Simulation summary

Q: What does HSE give for the monoclinic KCr₅S₈ (010) surface in C2/m, No. 12 (outermost layer KCr₅S₈, subsurface KCr₅S₈, from the bulk band edges)?
A: The valence band maximum below the vacuum level is 5.84 eV.

Task: estimate the HSE result for the (010) surface of perovskite BaZrS3 in Pnma (ending in S over Zr, from the bulk band edges).
Answer: valence band maximum below the vacuum level 6.73 eV